First-principles data

DFT-r2SCAN predicts that S substituting for Si at the coincidence interface of C54 TiSi2(001) with Ti-terminated TiN(111) (substituting on the most compressed Si site, one solute atom per 1.38 nm², matched at 7:19 surface cells, rotated by 4.2°, TiN strained by -3.1% and -3.6%, with a the shortest axis and c the longest) (remark: not checked against measurements; an idealized interface, with no sites tried inside the TiN; may not be fully relaxed; the host has moments that may be an artifact; the interface was relaxed in a higher electronic state) has a solute segregation energy, referenced to a substitutional site in bulk TiSi₂ (negative values favour segregation) of -0.19 eV.

DFT-r2SCAN gives W substituting for Ti at the (113) twin boundary in C54 TiSi2 (substituting for Ti 2.0 Å from the boundary plane, one solute atom per 0.72 nm², with a the shortest axis and c the longest) (remark: not checked against measurements) a solute segregation energy, referenced to a substitutional site in bulk TiSi₂ (negative values favour segregation) of 0.40 eV.

DFT-r2SCAN gives Mn substituting for Ti at the coherent interface of C54 TiSi2(001) with O-terminated α-quartz SiO2(0001) (substituting for Ti 1.3 Å from the interface plane, one solute atom per 0.59 nm², matched at 1:1 surface cells, rotated by 0.1°, SiO2 strained by -2.9% and -3.4%, with a the shortest axis and c the longest) (remark: not checked against measurements; an idealized interface, with no sites tried inside the SiO2) a solute segregation energy, referenced to a substitutional site in bulk TiSi₂ (negative values favour segregation) of -0.46 eV.

DFT-r2SCAN gives Cl substituting for Ti at the coincidence interface of C54 TiSi2(001) with bcc Ta(110) (substituting on the most open Ti site, one solute atom per 1.18 nm², matched at 6:15 surface cells, rotated by 10.7°, Ta strained by 1.6% and 0.2%, with a the shortest axis and c the longest) (remark: not checked against measurements; an idealized interface, with no sites tried inside the Ta) a solute segregation energy, referenced to a substitutional site in bulk TiSi₂ (negative values favour segregation) of -3.75 eV.

r2SCAN+rVV10 gives Ti substituting for Si at the coincidence interface of C54 TiSi2(001) with two sheets of graphene (one antisite atom per 0.59 nm², matched at 1:4 surface cells, rotated by 0.1°, graphene strained by -2.8% and -3.4%, with a the shortest axis and c the longest) (remark: not checked against measurements; an idealized interface, with no sites tried inside the graphene) an impurity segregation energy at the most favourable site with respect to a substitutional lattice site in bulk TiSi₂ (negative = exothermic) of -1.84 eV.

DFT-r2SCAN predicts that P substituting for Ti at the coincidence interface of C54 TiSi2(001) with Si-terminated 3C-SiC(111) (substituting for Ti 3.4 Å from the interface plane, one solute atom per 0.59 nm², matched at 3:7 surface cells, rotated by 10.7°, SiC strained by 1.6% and 1%, with a the shortest axis and c the longest) (remark: not checked against measurements; an idealized interface, with no sites tried inside the SiC; the two sides sheared, so it depends on the coverage) has a solute segregation energy, referenced to a substitutional site in bulk TiSi₂ (negative values favour segregation) of -1.41 eV.

DFT-r2SCAN predicts that Cl substituting for Ti at the metastable form of the coincidence interface of C54 TiSi2(001) with N-terminated wurtzite AlN(000-1) (substituting for Ti 0.9 Å from the interface plane, one solute atom per 0.79 nm², matched at 4:9 surface cells, rotated by 0.1°, AlN strained by 2.5% and 1.9%, with a the shortest axis and c the longest) (remark: not checked against measurements; an idealized interface, with no sites tried inside the AlN; the clean interface may be only metastable; the solute relaxes over 1 Å off that site) has a solute segregation energy, referenced to a substitutional site in bulk TiSi₂ (negative values favour segregation) of -4.13 eV.